Simulation summary

Calculations on one impact of a neutral 25 eV Ar atom on initially bare Si(100), with buckled dimers (p(2×2)), after adding 10.2 Cl per nm² (incident along the normal, on a line that passes 1.95 Å from Cl 1.1 Å below the top and 1.75 Å from Si 4.3 Å below the top, slab at 0 K) with r2SCAN molecular dynamics (remark: not checked against measurements; one trajectory, not a mean) yield an E_kin(reflected Ar) of 2.45 eV, a fraction of incident energy retained by the reflected Ar of 9.8 %, an Ar reflection angle (from the surface normal) of 24 ° and an angle between the incoming and outgoing velocity vectors of the reflected argon of 156 °.